{"compound": "KZn3Sb2As", "space_group": "P4/nmm", "method": "r2SCAN+rVV10", "magnetic moment [μB/atom]": 0.00}
{"compound": "TlMoTe", "space_group": "P63/mmc", "method": "r2SCAN+rVV10", "magnetic moment [μB/atom]": 0.00}
{"compound": "RbSeTl", "space_group": "No. 215", "method": "r2SCAN+rVV10", "magnetic moment [μB/atom]": 0.00}
{"compound": "α-B₆O", "method": "r²SCAN", "magnetic moment [μB/atom]": 0.00}
{"compound": "In4As2Se3", "space_group": "Imm2", "method": "r2SCAN+rVV10", "magnetic moment [μB/atom]": 0.00}
{"compound": "CrGePt₆", "space_group": "No. 121", "method": "GGA-PBE", "magnetic moment [μB/atom]": 0.39}
{"compound": "Rb3TeBr", "space_group": "P4/nmm", "method": "r²SCAN", "magnetic moment [μB/atom]": 0.00}
{"compound": "SrZnB2O5", "space_group": "Pc", "method": "GGA-PBE", "magnetic moment [μB/atom]": 0.00}
{"compound": "LiNiF4", "space_group": "C2", "method": "r2SCAN+U", "magnetic moment [μB/atom]": 0.00}
{"compound": "GaLiSe₂", "space_group": "No. 33", "method": "GGA-PBE", "magnetic moment [μB/atom]": 0.00}
{"compound": "Pt₂SnTm", "space_group": "No. 194", "method": "r²SCAN", "remark": "4f moments left out", "magnetic moment [μB/atom]": 0.00}
{"compound": "LaSbSe", "space_group": "No. 129", "method": "r²SCAN", "magnetic moment [μB/atom]": 0.00}
{"compound": "LaIrGe3", "space_group": "I4mm", "method": "GGA-PBE", "magnetic moment [μB/atom]": 0.00}
{"compound": "KBaF3", "space_group": "Pm-3m", "method": "r²SCAN", "magnetic moment [μB/atom]": 0.00}
{"compound": "GaLuO₄Zn", "space_group": "No. 160", "method": "r²SCAN", "magnetic moment [μB/atom]": 0.00}
{"compound": "Mn3Fe2Si3", "space_group": "P63/mcm", "method": "r²SCAN", "magnetic moment [μB/atom]": 1.61}
{"compound": "Br₉Sb₃Sc₂Te₃", "space_group": "No. 157", "method": "r2SCAN+rVV10", "magnetic moment [μB/atom]": 0.00}
{"compound": "BaCoOS", "space_group": "No. 63", "method": "r²SCAN", "magnetic moment [μB/atom]": 0.00}
{"compound": "Cl₄Cs₂Sn", "space_group": "No. 139", "method": "HSEsol", "magnetic moment [μB/atom]": 0.00}
{"compound": "AgCrF₆Tl₂", "space_group": "No. 225", "method": "GGA-PBE", "magnetic moment [μB/atom]": 0.00}
{"compound": "Ag2HgSI2", "space_group": "Cmc21", "method": "GGA-PBE", "magnetic moment [μB/atom]": 0.00}
{"compound": "Al₂CoLi", "space_group": "No. 225", "method": "r²SCAN", "magnetic moment [μB/atom]": 0.00}
{"compound": "YHf2NbO8", "space_group": "P1", "method": "r²SCAN", "magnetic moment [μB/atom]": 0.00}
{"compound": "BaEuO₆Sn₂", "space_group": "No. 65", "method": "r²SCAN", "remark": "the magnetic order is undecided", "magnetic moment [μB/atom]": 0.68}